First-principles data

r2SCAN+rVV10 run on 3-layer WSe2 nanosheet with AbA CaC AbA interlayer registry, registry given bottom first, anions in caps, symmetric dual-gate FET doping, electronic T = 300 K, frozen ions (remark: not checked against measurements) finished: share of the conduction electrons in layer 1 from the bottom at n_2D = 1×10¹³ cm⁻² = 0.25, share of the conduction electrons in layer 2 from the bottom at n_2D = 1×10¹³ cm⁻² = 0.51, share of the conduction electrons in layer 3 from the bottom at n_2D = 1×10¹³ cm⁻² = 0.25, share of the conduction electrons in layer 1 from the bottom at n_2D = 3×10¹³ cm⁻² = 0.28, share of the conduction electrons in layer 2 from the bottom at n_2D = 3×10¹³ cm⁻² = 0.43, share of the conduction electrons in layer 3 from the bottom at n_2D = 3×10¹³ cm⁻² = 0.28
PBEsol run on alpha-MoSi2 (space group I4/mmm), Nb on Mo's site (remark: not checked against measurements) finished: formation energy relative to the unstrained crystal at -1.5% hydrostatic volume strain = 64 meV, formation energy relative to the unstrained crystal at +1.5% hydrostatic volume strain = -62 meV, formation energy relative to the unstrained crystal at -2% biaxial strain in the (001) plane = 69 meV, formation energy relative to the unstrained crystal at +2% biaxial strain in the (001) plane = -56 meV, strain-induced shift in formation energy, uniaxial stress along [100], ε = -1% = 8 meV, strain-induced shift in formation energy, uniaxial stress along [100], ε = +1% = -14 meV
PBEsol ΔSCF on r2SCAN+rVV10 geometries run on adsorbate-free Rh(111), C atom (in CH3; bonded to 3 H, and to 2 Rh of the surface) of reacted AlMe2Cl (split into CH3AlCl (on Rh) and CH3 (on Rh)), θ = 1.01 nm⁻² (remark: its lab check passed, but had no case like this; other products may be lower) finished: Fermi-referenced C 1s XPS binding energy calibrated to a single measured peak = 283.90 eV
r2SCAN+rVV10 run on unsupported w-GaN(11-20) film (P6_3mc, 11 cation layers), bare surfaces (remark: not checked against measurements) finished: γ_surf (mean of both faces) = 2.19 J/m2, excess energy over wurtzite bulk (P63mc) = 355.9 meV per cation, abs(E_vac(top face) − E_vac(bottom face)) = 0.00 eV
HSE06 (partly with r2SCAN force constants) + T-matrix and Boltzmann transport run on 3C-silicon carbide, aluminum incorporated on the carbon sublattice, charge state +3, 2 unpaired electrons, off-site Al resembling a vacancy-interstitial pair, free-carrier scattering neglected, defect concentration 1 × 10²⁰ cm⁻³ (remark: the same calculation in r2SCAN missed its lab check on dopants that give free carriers; the defect's scattering is probably a little low; leaves out scattering by the defect's spin or reorientation; may not be converged in the phonon mesh; from a small supercell, whose images affect the defect strongly) finished: κ_L (300 K, boundary MFP 20 nm) = 25.7 W/mK, κ_L (300 K, boundary MFP 100 nm) = 48.3 W/mK, κ_L (300 K, boundary MFP 1000 nm) = 75.1 W/mK
r2SCAN+rVV10//rev-vdW-DF2 run on the reaction HCN* → CH* + N* on Si/Ti-terminated C54-TiSi2(131) (axes a < b < c) (remark: the same calculation in rev-vdW-DF2 missed its lab check) finished: transition-state energy referenced to the vapor-phase reactant = -1.65 eV
r²SCAN run on non-crystalline In-Zn oxide of metal composition In:Zn = 1:5, O atom (bonded to 4 Zn; 2.62 Å from the defect) at an O vacancy (charge +2; the missing O was bonded to 4 Zn; nearest metals Zn at 1.7 Å, Zn at 2.1 Å, Zn at 2.9 Å, Zn at 2.9 Å and Zn at 3.0 Å) (remark: not checked against measurements; a learned potential made the glass; without the cell's charged background, about 0.2 eV higher per unit of positive charge; with the core hole its sign may differ) finished: initial-state O 1s core-level binding energy shift relative to the O average in the defect-free film = 0.04 eV, change in the atom's initial-state O 1s binding energy on introducing the defect = 0.05 eV
detailed balance with unit sticking on rev-vdW-DF2 run on C6H6(ads) on W(110) (remark: this method missed its lab check on binding energies) finished: log₁₀ of the desorption rate coefficient in s⁻¹ at 200 °C = -10.4, log₁₀ of the desorption rate coefficient in s⁻¹ at 300 °C = -5.7, log₁₀ of the desorption rate coefficient in s⁻¹ at 400 °C = -2.4
DD-PBE0 on HSE06 geometries run on rutile germanium dioxide, aluminum incorporated on the germanium sublattice, charge 0, spin 1/2, about Cs symmetry, nucleus: Al with 6 O at 1.83 to 1.97 Å, part of the defect, 1.97 Å from the atom with the most spin finished: aluminum-27 nuclear quadrupole coupling eQV_zz/h = -4.06 MHz, atomic spin population (Voronoi partitioning) = -0.007 electrons
r²SCAN run on missing Si atom near the interface of SiO2 with Si(001) (model 3), site with 4 bonded Si neighbours, 4.8 Å into Si from interface 2 (remark: one site in one model; a nearby site is lower; a lower state of another sort isn't counted; the defect moves or rebonds away from this site; not converged with the cell's size; the same calculation in HSE06 missed its lab check) finished: spacing of the (q/q−1) and (q+1/q) charge transition levels, U_eff = ε(q/q−1) − ε(q+1/q), at q = 0 = 0.24 eV
binary-encounter-Bethe (BEB) theory on Hartree-Fock orbitals with an ωB97M-V threshold run on gaseous WO2Et2, name: diethyldioxotungsten (remark: not checked against measurements; Hartree-Fock's electronic state may differ from DFT's) finished: total ionisation cross section σ_ion for 100 eV electrons = 16.7 Å², total ionisation cross section σ_ion for 200 eV electrons = 13.7 Å², total ionisation cross section σ_ion for 500 eV electrons = 8.27 Å², total ionisation cross section σ_ion for 1000 eV electrons = 5.07 Å²
ωB97M-V/C-PCM//B3LYP-D4 run on the aqueous cleavage of the Hf-O bond of Hf(OH)3-OHf(OH)3 (a cluster model of HfO2) by H2SO4, 3 further explicit waters, etchant at 1 mol/L, its parts already together, a path on which the metal first binds the new group (remark: this method missed its lab check; in ωB97M-V/SMD it lies below a neighboring minimum, so is no barrier from that side; includes the metal's uptake of water; the metal may hold too few waters; forms with a further bridge, which can be much lower, were left out) finished: Gibbs free energy change from the isolated reactants to the second transition state (hydrogen transfer) at 25 °C = -172.7 kJ mol⁻¹
rev-vdW-DF2//r2SCAN+rVV10 run on methylated amorphous SiO2 as a model for SiOCH, with 2.8 Si–CH3 nm⁻² and 1.4 OH nm⁻², reaction O-H* + Ru(EtCp)2 → O-Ru(EtCp)* + EtCpH (Ru(EtCp)2 = bis(ethylcyclopentadienyl)ruthenium) at a full inhibitor layer of 1,3-diisopropylimidazol-2-ylidene (bound by IiPr + H* → C9H17N2*; 0.7 per nm²), supercell area of 1.45 nm² (remark: not checked against measurements; one patch of a glass that a learned potential made; the slab may have a lower form) finished: apparent activation energy relative to the separated reactants = 2.12 eV, barrier height measured from the adsorbed state = 2.91 eV, ΔE_TS, inhibited minus uninhibited surface, each at its best site = 0.92 eV, reaction energy from the separated reactants to the adsorbed products = 1.37 eV, ΔE_rxn (separated reactants → separated products) = 2.73 eV
RPBE at r2SCAN's lattice run on monoclinic hafnium oxide, nitrogen at an interstitial site, charge +3, C1 symmetry, local vibrational mode: the 3rd highest of 3 (remark: its lab check passed, but had no case like this) finished: harmonic frequency = 852 cm-1
PBEsol ΔSCF on HSE06 geometries run on orthorhombic Hf0.5Zr0.5O2(100) slab supported on non-crystalline SiO2, O atom (bonded to 2 Hf at 2.05 to 2.13 Å and 1 Zr at 2.13 Å; 2.7 Å from the defect's centre; 5.6 Å into the orthorhombic Hf0.5Zr0.5O2 from the interface) at an O vacancy (charge 0; 3.0 Å into the orthorhombic Hf0.5Zr0.5O2 from the interface) in a stack (remark: atoms' shifts narrowly missed their lab check; one small model of the interface; the alloy is an ordered stand-in) finished: core-level O 1s binding-energy shift (relative to the mean line inside the orthorhombic Hf0.5Zr0.5O2 without the defect) = -0.04 eV, initial-state part of the O 1s shift (relative to the mean line inside the orthorhombic Hf0.5Zr0.5O2 without the defect) = 0.11 eV, final-state binding-energy shift ΔE_final of O 1s w.r.t. the interior average of defect-free o-phase Hf0.5Zr0.5O2 = -0.15 eV
PW6B95-D3(BJ)//ωB97X-D3(BJ) run on the gas-phase abstraction Ir(EtCp)(cod) + OH → Ir(cyclo[CH2CH2CHCHCH2CHCHCH])(EtCp) + H2O, cod: 1,5-cyclooctadiene (remark: the same calculation in ωB97M-V missed its lab check on activation energies) finished: ΔH‡(298 K) relative to separated reactants on the doublet surface = -26.7 kJ mol⁻¹